Q: What does SG4 give for LaIr4B4 (space group P4_2/n)?
A: The density of electronic states g(E) within roughly 0.4 eV on either side of the Fermi level is 0.342 states/eV per atom.

Q: What does DFT (r2SCAN) give for La7YCo3 (space group P3)?
A: The density of electronic states g(E) within roughly 0.4 eV on either side of the Fermi level is 1.018 states/eV per atom.